DFT results

formula & space group & system & functional & remark & highest-frequency Γ mode without LO–TO splitting [cm-1] \\
\hline
NbIr2Ga & I4/mmm & - & HSE & without LO-TO splitting & 238 \\
ordered Ga0.4Al0.6As & R3m, no. 160 & - & GFN1-xTB (tight binding) & without LO-TO splitting & 358 \\
NaGaIn2Cl6 & R-3, no. 148 & - & r²SCAN & without LO-TO splitting & 296 \\
Sn2ZrSe6 & R-3 & - & HSE06+D3(BJ) & without LO-TO splitting & 263 \\
Li2MgSiSe4 & I-4 & - & HSE & without LO-TO splitting & 425 \\
Ag2CuSiS4 & I-4, no. 82 & - & HSE & without LO-TO splitting & 501 \\
TiRu2Ge & P4/mmm, no. 123 & - & PET-OMAD-S (machine-learned potential) & without LO-TO splitting & 263 \\
ordered Al2Sb0.5As0.5Bi & I-4, no. 82 & on the lattice of Ga4SbAsBi2 & r²SCAN & without LO-TO splitting & 347 \\